Calculated properties

- Fe3Pt4PdNi4 [Pm], neutral Fe vacancy (next to 5 Ni and 7 Pt), 24-atom cell, from the pure elements: r2SCAN (remark: doubtful: it includes the strain energy of another functional's geometry) E_form 1.33 eV
- trigonal Au₃Ag₇In₂ [P3m1, trigonal], neutral interstitial gold, 48-atom simulation cell, with respect to the elemental phases: PBEsol (remark: doubtful: the cell, or its vacuum, may be too small for this result) E_form 1.71 eV
- trigonal ZrNi₆Ge₆ [P3̄1m, trigonal], neutral germanium vacancy (site 2 of 3), 39-atom simulation cell, with respect to the elemental phases: HSE06 (remark: doubtful: it includes the strain energy of another functional's geometry) E_form 1.94 eV
- monoclinic Hf₂ZrSnSe₈ [P2/m, monoclinic], neutral interstitial lithium atom, 24-atom simulation cell, with respect to the elemental phases: optB88-vdW (remark: doubtful: it includes the strain energy of another functional's geometry) E_form -2.12 eV
- monoclinic Ca₃Au₂Zn₉ [C2/m, monoclinic], neutral interstitial gold, 28-atom simulation cell, with respect to the elemental phases: PBEsol E_form 0.30 eV
- monoclinic Ge₂Si [C2, monoclinic], neutral germanium vacancy (site 2 of 4), 24-atom host supercell, Si-rich regime: PET-OMat-S (machine-learned potential) E_form 2.17 eV
- La4Pt [I4/m], neutral Pt vacancy, 25-atom cell, Pt-rich: r2SCAN E_form 2.63 eV
- triclinic YCu₁₁Zn [P1̄, triclinic], neutral copper vacancy (next to 8 Cu and 2 Zn), 26-atom simulation cell, with respect to the elemental phases: r2SCAN E_form 1.05 eV
- orthorhombic La₂Pd₄Ga₃Si [C222, orthorhombic], neutral palladium vacancy (site 3 of 3), 30-atom simulation cell, with respect to the elemental phases: BEEF-vdW (remark: doubtful: it includes the strain energy of another functional's geometry) E_form 1.35 eV
- tetragonal ScHf₂Al₉ [P4/mmm, tetragonal], neutral hafnium antisite on the aluminum site (site 3 of 4), 24-atom simulation cell, with respect to the elemental phases: r2SCAN E_form 0.65 eV
- rhombohedral Mg₄RhAu₂Ag [R3̄m, rhombohedral], neutral magnesium vacancy (next to 1 Ag, 4 Au, 6 Mg and 3 Rh), 32-atom simulation cell, with respect to the elemental phases: r2SCAN E_form 1.32 eV
- orthorhombic Hf₃Co₄Ge₂Si₂ [Immm, orthorhombic], neutral germanium antisite on the cobalt site, 33-atom simulation cell, with respect to the elemental phases: PBEsol E_form 1.24 eV